compound  system  functional  remark  electronic energy of the entrance-channel complex relative to the separated-reactant asymptote [kJ mol⁻¹]  electronic energy of TS1 (Ga–O bond formation) relative to the isolated reactants [kJ mol⁻¹]  electronic energy of INT1 (scissile bond intact, new group other than water bound to the metal) relative to the isolated reactants [kJ mol⁻¹]  electronic energy of the hydrogen-transfer transition state (TS2) referenced to the infinitely separated reactants [kJ mol⁻¹]  electronic energy change from separated reactants to the second intermediate, in which the metal has gained a ligand other than water and the bond is still intact [kJ mol⁻¹]  electronic energy of TS3 (Ga-P bond cleavage) relative to the separated reactants [kJ mol⁻¹]
aqueous-phase scission of the gallium–phosphorus bond in Ga(OH)2(H2O)-PH2 (a molecular model for GaP) by H3PO4  with 6 extra explicit water molecules and 1 M etchant, route where the new group first attaches to the metal  ωB97M-V/SMD//B3LYP-D4  this method missed its lab check; includes the metal's uptake of water; the metal may hold too few waters  -93.9  -76.2  -118.5  -42.9  -102.9  -101.4